DFT results

AgIn, (100) surface slab, thickness: approx. 13 Å, indexing: ordered cell, substitution: Sn for outermost In
functional: r²SCAN
theoretical band gap: 0.00 eV

BaScAuTe3 in P21/m
functional: r2SCAN+SOC
theoretical smallest direct gap: 0.390 eV

Ca4Au5In in P4/mmm, neutral In vacancy (V(In)), supercell of 40 atoms
functional: r²SCAN
density of states within about 0.4 eV of the Fermi level: 0.513 states/eV per atom

LiBa2AlS4 in P21/m, (100) surface plane, 13.7 Å thick film
functional: optB88-vdW
ionization energy: 5.34 eV

FePd3Cu in Cmcm, (001) surface plane, 7.7 Å thick film
functional: vdW-DF-C09
density of states within about 0.2 eV of the Fermi level: 0.795 states/eV per atom
spin polarisation near the Fermi level: -63.46 %
largest spin moment on one atom: 3.409 μB

Rb2NbCl6 in Fm-3m
functional: r²SCAN
density of states within about 0.4 eV of the Fermi level: 0.808 states/eV per atom

half-Heusler NbIrGe, neutral antisite Ge on the Nb sublattice (Ge(Nb)), supercell of 24 atoms
functional: PBEsol
remark: doubtful: the moment doesn't fit the electron count, so bands are partly filled on this k-mesh
net spin moment of the cell: 0.729 μB
largest spin moment on one atom: 0.040 μB

CdHg3Te4 in Pmn21, substitutional Sb impurity at the Te site (Sb(Te)) (site 2 of 3), substitution level 1/16
functional: HSE06
substitution energy: 1.40 eV

CdInAsS in R3m, (11-20) surface plane, 12.7 Å thick film
functional: r²SCAN
ionization energy: 5.54 eV

MgAg2SnTe2Se2 in Fmm2
functional: HSE06
theoretical band gap: 0.70 eV

AgCN$_{4}$H$_{4}$ in P-1, neutral N on the Ag site, simulation box of 40 atoms
functional: B3PW91
theoretical gap between filled and empty levels: 1.986 eV
net spin moment of the cell: 2 μB

Y3Sc7 in C2/m
functional: BEEF-vdW
density of states within about 0.2 eV of the Fermi level: 1.936 states/eV per atom